the aqueous cleavage of the Al-O bond of Al(OH)2(H2O)-OAl(OH)2(H2O) (a cluster model of Al2O3) by acetic acid (3 further explicit waters, etchant at 1 mol/L, a path on which the metal first binds the new group) was studied in PBE0-D3(BJ)/SMD//B3LYP-D4 (remark: this method missed its lab check; the change with temperature is unreliable; the metal has fewer neighbors than in many solids, so may react far more easily than its film; the metal may hold too few waters; ωB97M-V's barriers on metals are below measured ones; forms with a further bridge, which can be much lower, were left out), where its log10 of the reaction rate per bond in 1/s from the Eyring equation at 80 °C with 1 M etchant equals 5.0.